Simulation summary

ClErS in #59 by r2SCAN+rVV10 -> average Bader charge of Er 2.04 e, average Bader charge of S -1.31 e, average Bader charge of Cl -0.73 e
P2S3Sc6Si in #12 by r2SCAN -> average Bader charge of Sc 1.67 e, average Bader charge of Si -1.84 e, average Bader charge of P -1.84 e, average Bader charge of S -1.50 e
Ag4Pd2Sc3 in #15 by r2SCAN -> average Bader charge of Sc 1.59 e, average Bader charge of Pd -1.01 e, average Bader charge of Ag -0.68 e
Ge2Mg in #166 by r2SCAN -> average Bader charge of Mg 1.60 e, average Bader charge of Ge -0.80 e
GeSiTa4 in #124 by r2SCAN -> average Bader charge of Ta 0.67 e, average Bader charge of Ge -1.29 e, average Bader charge of Si -1.40 e
CuSnTe3Y in #11 by r2SCAN+rVV10 -> average Bader charge of Y 1.81 e, average Bader charge of Cu 0.17 e, average Bader charge of Sn 0.84 e, average Bader charge of Te -0.94 e
LiErO2 in P21/c by r2SCAN -> average Bader charge of Li 0.89 e, average Bader charge of Er 2.14 e, average Bader charge of O -1.52 e
Ru3Ga2Al in Cmmm by r2SCAN -> average Bader charge of Ru -1.04 e, average Bader charge of Ga 0.52 e, average Bader charge of Al 2.07 e
Ga4Mg4Zn3 in #10 by r2SCAN -> average Bader charge of Mg 1.53 e, average Bader charge of Zn -0.78 e, average Bader charge of Ga -0.91 e
GaMoTaTi in #99 by r2SCAN -> average Bader charge of Ti 1.18 e, average Bader charge of Ta 0.52 e, average Bader charge of Mo -0.78 e, average Bader charge of Ga -0.92 e
BaAlF5 in C2/c by r2SCAN -> average Bader charge of Ba 1.76 e, average Bader charge of Al 2.64 e, average Bader charge of F -0.88 e
K3RhF6 in C2/m by r2SCAN -> average Bader charge of K 0.90 e, average Bader charge of Rh 1.65 e, average Bader charge of F -0.73 e
Ca2Cu4Ga3Pd in #115 by r2SCAN -> average Bader charge of Ca 1.41 e, average Bader charge of Pd -0.68 e, average Bader charge of Cu -0.41 e, average Bader charge of Ga -0.16 e
Mo2NiB2 in P4/mbm by r2SCAN -> average Bader charge of Mo 0.87 e, average Bader charge of Ni -0.16 e, average Bader charge of B -0.79 e
CsSbF6 in R-3m by r2SCAN -> average Bader charge of Cs 0.97 e, average Bader charge of Sb 3.40 e, average Bader charge of F -0.73 e
BaPb2Sb2 in #166 by r2SCAN+rVV10 -> average Bader charge of Ba 1.27 e, average Bader charge of Pb 0.32 e, average Bader charge of Sb -0.96 e
CsCu2I3 in #63 by r2SCAN+rVV10 -> average Bader charge of Cs 0.83 e, average Bader charge of Cu 0.36 e, average Bader charge of I -0.52 e
Br3Fr2Rb in #164 by r2SCAN+rVV10 -> average Bader charge of Fr 0.84 e, average Bader charge of Rb 0.84 e, average Bader charge of Br -0.84 e
CCoTh2 in #63 by r2SCAN -> average Bader charge of Th 1.58 e, average Bader charge of Co -1.11 e, average Bader charge of C -2.06 e
Au2BaPt3 in #191 by r2SCAN -> average Bader charge of Ba 1.41 e, average Bader charge of Pt -0.32 e, average Bader charge of Au -0.22 e
SSeSi in #14 by r2SCAN+rVV10 -> average Bader charge of Si 2.46 e, average Bader charge of Se -1.12 e, average Bader charge of S -1.34 e
Ga3LaPt in #119 by r2SCAN -> average Bader charge of La 1.53 e, average Bader charge of Pt -1.29 e, average Bader charge of Ga -0.08 e
Mn2Ir5SnB2 in P4/mbm by r2SCAN -> average Bader charge of Mn 1.08 e, average Bader charge of Ir -0.69 e, average Bader charge of Sn 0.90 e, average Bader charge of B 0.20 e
Rh5Sc4Ti in #123 by r2SCAN -> average Bader charge of Sc 1.57 e, average Bader charge of Ti 1.49 e, average Bader charge of Rh -1.55 e
CaMgPtSn in #38 by r2SCAN -> average Bader charge of Ca 1.38 e, average Bader charge of Mg 1.46 e, average Bader charge of Pt -2.37 e, average Bader charge of Sn -0.46 e
Ga3Sc4 in #148 by r2SCAN -> average Bader charge of Sc 1.32 e, average Bader charge of Ga -1.76 e
CoGeV in #62 by r2SCAN -> average Bader charge of V 1.10 e, average Bader charge of Co -0.41 e, average Bader charge of Ge -0.69 e
C15Cr5La12 in #189 by r2SCAN -> average Bader charge of La 1.57 e, average Bader charge of Cr 0.65 e, average Bader charge of C -1.47 e
CaO6RuSrY in #7 by r2SCAN -> average Bader charge of Sr 1.61 e, average Bader charge of Ca 1.61 e, average Bader charge of Y 2.19 e, average Bader charge of Ru 2.15 e, average Bader charge of O -1.26 e
Cl6Hg2In2Zr in #12 by r2SCAN+rVV10 -> average Bader charge of Hg 0.03 e, average Bader charge of In 0.79 e, average Bader charge of Zr 2.42 e, average Bader charge of Cl -0.68 e
CaScIr in P4/nmm by r2SCAN -> average Bader charge of Ca 1.31 e, average Bader charge of Sc 1.43 e, average Bader charge of Ir -2.75 e
AsSb2Te3Y6 in #12 by r2SCAN+rVV10 -> average Bader charge of Y 1.71 e, average Bader charge of Sb -1.87 e, average Bader charge of As -2.08 e, average Bader charge of Te -1.47 e